GaN(0001) with 0.75 ML OH + 0.25 ML H2O on the surface Ga atoms, butanethiol adsorbed, in-plane cell area 1.05 nm² / transition-state theory on rev-vdW-DF2//r2SCAN+rVV10 (remark: not checked against measurements; the polar slab has an unscreened field; the slab has a lower form) / kB T² d ln k_des/dT for molecular desorption at 250 °C 0.47 eV / common logarithm of k_des in s⁻¹ for the molecularly adsorbed species leaving intact at 150 °C 11.7 / common logarithm of k_des in s⁻¹ for the molecularly adsorbed species leaving intact at 250 °C 12.8
AlCl3 on Cu(111) / rev-vdW-DF2 (remark: this method missed its lab check) / surface binding energy of the adsorbate, Eb (negative if bound) -1.29 eV / E_form (ref. Al(s), HCl(g), H2(g)) -4.29 eV
gaseous [Cu(iPr-amd)]2, iPr-amd: N,N'-diisopropylacetamidinato / PBE0-D3(BJ) / d_Cu-N (central atom-ligand bond) 1.878 Å / IAO atomic charge at the Cu center 0.53 e / central-atom Cu charge from Bader charge analysis 0.53 e / central atom–central atom distance 2.422 Å
molybdenum (Im-3m), Mo vacancy pair / PBEsol + transition-state theory with r2SCAN vibrations (remark: the same calculation in r2SCAN missed its lab check on diffusion in compounds, but not in pure metals) / log10 Dd (Dd in cm²/s, diffusivity of the defect itself, T = 300 °C) -13.1